According to LDA+U, CsRb2CrF6 (Fm-3m, no. 225) (remark: doubtful: it includes the strain energy of another functional's geometry) has a Rb3CrF6–Cs3CrF6 mixing energy (Fm-3m endmembers as reference) of 51.70 meV/atom.